Simulation summary

Crystal	Case	Theory	Remark	¹⁷O quadrupolar coupling constant C_Q [MHz]
amorphous InGaZnO4 (cooled at 3 K/ps)	O atom (bonded to 1 In and 3 Zn; 3.99 Å from the defect) at interstitial H (charge +1; as a hydroxyl; nearest metals Zn at 2.3 Å, Ga at 2.4 Å, Zn at 2.4 Å, In at 2.6 Å and Zn at 2.7 Å)	LAK on r2SCAN geometries	such values missed their lab check; a learned potential made the glass; the sign means little, as η is near 1	-2.23